- (111) surface of germanium with every outermost atom terminated by a single hydrogen atom, etch step (*Ge)SiBr3 → *GeBr + SiBr2(g) (SiBr2 leaving), 1.25 nm² cell: r2SCAN+rVV10 (remark: this method missed its lab check on barriers; the saddle may be that of another motion) energy barrier 1.75 eV, ΔE‡_rev (adsorbed products → TS) 0.23 eV, overall energy barrier (largest increase from any state to a subsequent one, including desorption) 2.04 eV
- NiSi (nickel monosilicide) (space group #62), C-H complex (off-center substitutional C at the Ni site, interstitial H), MnP type structure, 96-site supercell: r2SCAN distance between the carbon and hydrogen atoms in the most energetically favorable arrangement found 1.08 Å
- reactant complex of the gas-phase ligand exchange Mo((CH3)3CN)2(N(CH3)2)2 + Al(CH3)3 → Mo((CH3)3CN)2(N(CH3)2)(CH3) + Al(N(CH3)2)(CH3)2, singlet: ωB97X-D3(BJ) entropy change from the isolated reactants at 298 K and 1 bar -227.2 J/(mol K), Σq_Hirshfeld (atoms of reactant 1) 0.37 e
- ferroelectric o-phase (Pca21) HfO2 (001) layer between two grounded W (110) contacts, 8 cation planes thick, bcc W strained to fit the film, abrupt single-domain model, polarization counted from cubic fluorite, with 1 O added for each outermost cation at its top interface, polarized toward the top interface: r2SCAN+rVV10 (remark: not checked against measurements) out-of-plane E-field in the film (negative if depolarizing) 0.0 MV/cm
- α-quartz SiO2(10-10) with 7.6 vicinal silanols per nm², after adsorbing 3.1 HF per nm², removal of one surface atom as H2O(g), 1.31 nm² cell: RPBE//r2SCAN+rVV10 (remark: not checked against measurements; an upper bound) removal energy at the easiest site found, with any ligands taken from the surface 0.09 eV
- rutile GeO2 (space group P42/mnm), Ag on Ge's site, net spin 1 μB at charge 0 and 2 μB at charge -1: HISS mass-weighted atomic displacement between the relaxed 0 and -1 charge states 1.15 amu^½ Å, maximum ionic displacement between the 0 and -1 charge states 0.10 Å
- bare Si0.5Ge0.5(100), with buckled dimers (p(2×2)), F atom (bonded to Si of the surface; one of 2 alike) of reacted F2 (split into 2 × F (on Si)), coverage 0.82 per nm²: r2SCAN ΔSCF on r2SCAN+rVV10 geometries (remark: not checked against measurements; one random arrangement of the alloy; other products may be lower) F 1s core-level shift with respect to F bound to another F in gaseous F2 -6.66 eV, F 1s XPS shift, initial-state part (ref. F bonded to F in F2 gas) -3.31 eV, F 1s final-state shift with respect to F bound to F in gas-phase F2 -3.35 eV
- CuCl (110) surface, reaction Cu(DME)* + Cl* → Cu vacancy + CuCl(DME)(g) (DME = 1,2-dimethoxyethane) at a top Cu atom (originally bonded to 3 Cl), 1.60 nm² cell: r2SCAN+rVV10 (remark: not checked against measurements; the whole slab distorted, so it may not be the real surface) E_des of the etch product 2.26 eV
- polar o-phase (Pca21) Hf0.5Zr0.5O2 (111) film with 5 layers of metal ions and vacuum on both sides, polar axis c, Hf and Zr in alternate planes, with 4 × (O added as a peroxide) on each face per 45 Å² cell: r2SCAN+rVV10 (remark: not checked against measurements) avg. O bond length (O CN = 3, negative polar face) 2.08 Å, mean QTAIM charge of O coordinated by 3 cations at the negative-polarization surface -1.30 e, avg. O bond length (O CN = 4, negative polar face) 2.21 Å, mean QTAIM charge of O coordinated by 4 cations at the negative-polarization surface -1.33 e, mean Bader charge of peroxide O bound to 2 cations (at the polarization's negative face) -0.63 e
- freestanding ZrO2 membrane with (-111) faces and 6 cation layers, derived from the monoclinic P21/c polymorph, bare, doped with 2 Dy for Zr and 1 O vacancy per 44 Å² cell, dopants in the outermost cation layer: r2SCAN on r2SCAN+rVV10 geometries (remark: not checked against measurements) Dy solution energy with bixbyite Dy2O3 as the Dy source and monoclinic ZrO2 as the sink -0.266 eV per Dy, change in vacuum-level offset upon doping (face nearer the dopants minus far face) -0.98 eV
- amorphous 1:2:1 indium-gallium-zinc oxide, Zn atom (neighbours O at 1.94, 2.00 and 2.13 Å; H at 1.54 Å; nearest metal Zn at 2.83 Å; 1.54 Å from the defect) at an O vacancy with one H 3.9 Å away (charge -1; as H on metal; the missing O was bonded to 2 Ga and 1 Zn; the metals nearest to the vacant site are Ga at 1.3 Å, Ga at 2.1 Å, In at 2.1 Å, Ga at 3.3 Å and Ga at 3.4 Å): r2SCAN (remark: not checked against measurements; a learned potential made the glass; metals trap two of the electrons, and in HSE06 such forms are almost never as stable as charge +1; without the cell's charged background, about 0.2 eV higher per unit of positive charge; with the core hole its sign may differ) initial-state ΔBE(Zn 1s) vs. the Zn mean in the defect-free film 0.57 eV, Zn 1s binding energy shift without final-state effects, relative to the same atom in the absence of the defect 0.43 eV
- initially bare TiN(100), then modified (N replaced by O: 1.4 per nm²), recoil ejection of O from the surface, kick along the outward normal to the O atom, which has 5 O-Ti bonds to the surface and lies 0.14 Å below the highest atom, 0.71 nm² cell at 0 K: PBEsol on r2SCAN geometries (remark: not checked against measurements) neutral O removal energy at frozen geometry 8.30 eV
- single gold atom on the (0001) face of zinc: RPBE (remark: the same calculation in r2SCAN+rVV10 missed its lab check on metal adatoms) adatom adsorption energy E_ads (gas-phase atom as zero, negative if bound) -2.106 eV
- aqueous [Y(SO4)2(H2O)7]⁻, capped square antiprismatic, singlet, ligand bound by 2 sulfuryl O; ligand, in any protonation state: sulfate: B3LYP-D4/C-PCM with no outer waters maximum harmonic vibrational wavenumber 3818 cm⁻¹
- freestanding (-201)-oriented film of θ-phase Al2O3 (C2/m, 6 cation layers thick), indexed on a 11.8 × 2.9 × 5.6 Å cell, 2×1 cell, with 2 H2O taken up on each face per 41 Å² cell: PBEsol on r2SCAN+rVV10 geometries (remark: the same calculation in r2SCAN+rVV10 missed its lab check) surface formation energy (mean of both faces, relative to the crystal and free H2O at 0 K) -0.09 J/m2, E_ads per H2O on the clean slab (negative if exothermic) -1.774 eV
- amorphous 1:3:6 indium-gallium-zinc oxide, O atom (bonded to 1 Ga and 3 Zn; 3.14 Å from the defect) at interstitial H (charge -1; as H on metal; nearest metals Zn at 1.6 Å, Zn at 1.8 Å, Zn at 2.6 Å, Ga at 2.9 Å and Ga at 3.4 Å): r2SCAN (remark: such values missed their lab check; a learned potential made the glass; usually not the lowest form at this charge; includes a lasting rearrangement of the glass) ¹⁷O NMR quadrupolar coupling parameter C_Q -2.92 MHz, EFG tensor asymmetry 0.88